First-principles data

AuGa3O6 (space group P2/m, no. 10) was studied in hybrid DFT (HSE06), where its calculated smallest direct gap equals 3.26 eV and its D_calc equals 6.47 g/cm^3.
Within hybrid DFT (HSE06), MgZr(BO3)2 (space group P312) is found to have a calculated smallest direct gap of 6.26 eV.
Within hybrid DFT (HSE06), Ba3PbTe4 (space group Pm-3m) is found to have a calculated smallest direct gap of 2.01 eV.
Within r²SCAN+rVV10, BaMg3Cd2Bi4 (space group P-3m1) is found to have a calculated smallest direct gap of 0.20 eV.
Within hybrid DFT (HSE06), Li3FeN2 (space group Ibam) is found to have a calculated smallest direct gap of 3.40 eV.
suolunite (Ca2Si2O5(OH)2·H2O) (space group Fdd2) was studied in hybrid DFT (HSE06), where its calculated smallest direct gap equals 7.07 eV.
bixbyite-type bismuth(III) oxide was studied in r²SCAN+rVV10, where its calculated smallest direct gap equals 2.06 eV. When Bi2O3 (β, tetragonal, P-421c) is measured, the band gap is 2.58 eV.
La2SnO4 (space group P3_1, no. 144) was studied in r²SCAN+rVV10, where its calculated smallest direct gap equals 3.32 eV.
Sc2Be3SiC4 (space group P-3m1, no. 164) was studied in hybrid DFT (HSE06), where its calculated smallest direct gap equals 0.44 eV.
Within hybrid DFT (HSE06), calcium metaborate (space group P2_1, no. 4) is found to have a calculated smallest direct gap of 8.46 eV.
BaLaMnF7 (space group P2_1, no. 4) was studied in r²SCAN+U, where its calculated smallest direct gap equals 4.10 eV.
Within hybrid DFT (HSE06), MgScCl4 (space group P2/m, no. 10) is found to have a calculated smallest direct gap of 1.66 eV.
Within hybrid DFT (HSE06), GdCuZn2Cr8S16 (space group R3m, no. 160) is found to have a calculated smallest direct gap of 2.27 eV.
Within DFT (r2SCAN), BaSrCrRuO6 (space group P63mc) is found to have a calculated smallest direct gap of 0.85 eV.
Al2SnO5 (space group Pnnm) was studied in r²SCAN+rVV10, where its calculated smallest direct gap equals 3.42 eV.
Within hybrid DFT (HSE06), TaNbS4 (space group Pmma, no. 51) is found to have a calculated smallest direct gap of 0.61 eV.